We ran PBEsol+D3(BJ) on CdSn3O4 (Amm2) (ε_biax = -1% in the (001) plane) and found that its density of states within about 0.2 eV of the Fermi level is 0.098 states/eV per atom.
When Ti4Ir (I4/m) is calculated with TM, the density of states within about 0.2 eV of the Fermi level is 1.304 states/eV per atom.
When GeHf3C3Sn (Amm2) is calculated with DFT-PBEsol, the density of states within about 0.2 eV of the Fermi level is 0.348 states/eV per atom.
We ran DFT (LDA) on Ca4Au (Pm-3m) (in the Ca4Ni lattice) and found that its density of states within about 0.2 eV of the Fermi level is 0.883 states/eV per atom.
We ran DFT-PBEsol on Au3Cu (I4/mmm) (-2.4% biaxial strain in the (100) plane) and found that its density of states within about 0.2 eV of the Fermi level is 0.289 states/eV per atom, its mean Fermi velocity is 10.87 10⁵ m/s, its energy relative to the unstrained cell is 4.095 meV/atom and its mean in-plane stress, positive in tension is -2.119 GPa.
We ran N12-SX on Hf2SnAs3 (P-4m2) (in the Hf2GeAs3 lattice) and found that its density of states within about 0.2 eV of the Fermi level is 0.191 states/eV per atom.
We ran HSE03 on Lu2B (Fm-3m) and found that its density of states within about 0.2 eV of the Fermi level is 0.316 states/eV per atom, its mean Fermi velocity is 5.828 10⁵ m/s, its shear modulus (Hill average) is 42.06 GPa, its Young's modulus (Hill average) is 107.8 GPa, its Poisson's ratio (Hill average) is 0.281 and its longitudinal speed of sound in a polycrystal is 3.766 km/s.
We ran DFT-r2SCAN on MgHf3C (Pm-3m) and found that its density of states within about 0.2 eV of the Fermi level is 0.407 states/eV per atom, its Drude plasma energy (mean over directions) is 3.938 eV and its resistivity times mean free path, ρλ (mean over directions) is 16.52 10⁻¹⁶ Ω m².
We ran DFT-HSE06 on SrAg2Ga (R-3m) and found that its density of states within about 0.2 eV of the Fermi level is 0.455 states/eV per atom and its mean Fermi velocity is 7.295 10⁵ m/s.
When MgCrH6 (R-3) is calculated with MS-PBEl, the density of states within about 0.2 eV of the Fermi level is 0.100 states/eV per atom, the spin polarisation near the Fermi level is 32.47 % and the largest spin moment on one atom is 2.619 μB.
When CuC2N2Te2 (P-1) is calculated with rVV10, the density of states within about 0.2 eV of the Fermi level is 0.121 states/eV per atom.
We ran HSE12s on TaVWSi6 (Fmm2) and found that its density of states within about 0.2 eV of the Fermi level is 0.247 states/eV per atom.
We ran DFT (LDA) on Ta2SiB (P63/mmc) and found that its density of states within about 0.2 eV of the Fermi level is 0.438 states/eV per atom.
We ran r2SCAN+rVV10 on Zn2P (Fm-3m) and found that its density of states within about 0.2 eV of the Fermi level is 0.519 states/eV per atom, its mean Fermi velocity is 7.670 10⁵ m/s, its Drude plasma energy (mean over directions) is 7.398 eV and its resistivity times mean free path, ρλ (mean over directions) is 7.671 10⁻¹⁶ Ω m².
We ran DFT-r2SCAN on Rh4Fe (I4/m) (remark: not the ground state) and found that its density of states within about 0.2 eV of the Fermi level is 1.020 states/eV per atom, its spin polarisation near the Fermi level is 18.80 % and its largest spin moment on one atom is 3.393 μB.
We ran DFT-HSE06 on Au4Al3 (I4/mmm) (+3.6% shear strain between [110] and [001]) and found that its density of states within about 0.2 eV of the Fermi level is 0.103 states/eV per atom, its energy relative to the unstrained cell is 3.392 meV/atom and its shear stress is 1.907 GPa.